First-principles data

We ran DFT-PBE on GeS (Cmcm) (remark: doubtful: it includes the strain energy of another functional's geometry) and found that its heat of formation is -0.23 eV atom⁻¹. Experiment gives GeS (Pnma) a formation enthalpy of -17 kcal/mol (298 K).
We ran MACE-MPA-0 (machine-learned potential) on TaWN2 (P4/mmm, No. 123) and found that its heat of formation is -0.40 eV atom⁻¹.